{"compound": "orthorhombic C3NbTaTi", "space_group": "Imm2", "system": "neutral C monovacancy (site 2 of 3), calculated in a cell of 30 atoms", "method": "r2SCAN meta-GGA", "density of states N(E) averaged over approximately E_F ± 0.4 eV [states/eV per atom]": 0.292}
{"compound": "trigonal HfSSe", "space_group": "P3m1", "system": "nanosheet, 5L", "method": "PBE+D3(BJ)", "⟨d_NN⟩ [angstrom]": 2.580, "z_max − z_min of the atomic positions [angstrom]": 26.76, "average interlayer distance d [angstrom]": 5.931}
{"compound": "theta-Al2O3", "space_group": "C2/m", "system": "(100) face, 11.5 Å thick film", "measured": "Al2O3 (phase not stated): mean surface energy = 0.905 J/m² (face)", "method": "PET-OMat-S (machine-learned potential)", "E_surf [J m⁻²]": 0.62}
{"compound": "trigonal GaInP2", "space_group": "P3m1", "system": "(11-20) face, 6.1 Å thick film", "method": "DFT (PBE)", "⟨d_NN⟩ [angstrom]": 2.407, "film thickness (nucleus to nucleus) [angstrom]": 4.596, "minimum distance between any two atoms [angstrom]": 2.326}
{"compound": "trigonal Pt5S2Se8", "space_group": "P-3m1", "system": "neutral antisite Pt on the Se sublattice (site 2 of 4), 45 atoms per supercell, pure elements as reference", "method": "PET-MAD-S 1.6 (machine-learned potential)", "remark": "doubtful: it includes the strain energy of another functional's geometry", "E_f [eV]": 1.24}
{"compound": "tetragonal GeHfO8TiZr", "space_group": "I-4", "method": "BLYP", "m_h* (harmonic average over directions) [mₑ]": 2.250}
{"compound": "SeZn", "system": "thin (10-10)-oriented layer, about 14 Å thick, with sulfur in place of the outermost selenium", "method": "HSE06@PBE", "theoretical bandgap energy [eV]": 2.77}
{"compound": "RbSrCl3", "space_group": "Cmcm", "method": "DFT (PBE)", "average electron effective mass [mₑ]": 0.43}
{"compound": "trigonal CdHgTe2", "space_group": "P3m1", "method": "DFT-LDA", "theoretical energy gap between occupied and unoccupied states [eV]": 0.000}
{"compound": "trigonal AlGa9In2Se12", "space_group": "P31m", "method": "DFT-LDA", "average electron effective mass [mₑ]": 0.09}
{"compound": "hexagonal Al5BaO9", "space_group": "P63/mmc", "method": "DFT (PBE)", "remark": "doubtful", "density of states N(E) averaged over approximately E_F ± 0.4 eV [states/eV per atom]": 0.370}
{"compound": "monoclinic C2GeSi", "space_group": "Cm", "method": "PET-OMat-S (machine-learned potential)", "V/N [Å³ per atom]": 11.3}